r2SCAN run on Mg2PtAg (space group P4/mmm) finished: bare Drude plasma energy = 7.52 eV, minimum Drude plasma frequency over polarization directions = 7.32 eV, localized surface plasmon resonance quality factor −ε1/ε2 at 633 nm = 1.5, solar absorptance of an opaque sample = 21 %, visible transmittance T_vis at a film thickness of 10 nm = 36 %, hyperbolic bandwidth = 0.00 eV
r²SCAN+rVV10 run on C18H13NO2 (space group P-1) finished: valence-band separation Ev1 − Ev2 = 0.30 eV
r2SCAN run on Ni15ZnSi4 (space group P4/mmm) finished: plasma energy = 2.21 eV, rms Fermi velocity ⟨v_F²⟩^(1/2) = 1.93 ×10⁵ m/s, bulk resistivity × electron mean free path = 23.5 ×10⁻¹⁶ Ω m², minimum plasma frequency = 1.67 eV, highest plasma frequency ωp in any direction = 2.44 eV, resistivity–mean free path product along the best axis = 19.1 ×10⁻¹⁶ Ω m²
r2SCAN run on MgRh2Sn4 (space group R-3m) finished: modulus of elasticity in shear = 32.4 GPa, tensile modulus = 85.7 GPa, Poisson's ratio σ = 0.32, ρ = 7.64 g/cm³, incompressibility K = 80.8 GPa, universal elastic anisotropy (AU) = 0.16
r2SCAN run on BaPd3Si (space group Imma) finished: elastic tensor component C44 = 31.6 GPa, elastic tensor component C55 = 49.0 GPa, elastic tensor component C66 = 21.8 GPa
r2SCAN run on Pd3CuAl4 (space group R3) finished: number of electrons in occupied 4d states per Pd atom = 9.3, Pd 4d-band center vs. EF (occupied states) = -4.37 eV, number of electrons in occupied 3d states per Cu atom = 9.7, Cu 3d-band center vs. EF (occupied states) = -3.96 eV, number of electrons in occupied 3p states per Al atom = 2.2, Al 3p-band center vs. EF (occupied states) = -4.36 eV
r2SCAN run on CaCuTi(PO4)3 (space group R3c) finished: number of electrons in occupied 3d states per Cu atom = 8.8, mean energy of the filled copper 3d states measured from the valence band edge = -3.61 eV, number of electrons in occupied 3d states per Ti atom = 1.9, mean energy of the filled titanium 3d states measured from the valence band edge = -4.28 eV, number of electrons in occupied 3p states per P atom = 1.0, mean energy of the filled phosphorus 3p states measured from the valence band edge = -5.27 eV
r²SCAN+rVV10 run on SrSnSe3 (space group Pnma) finished: bulk modulus B = 52 GPa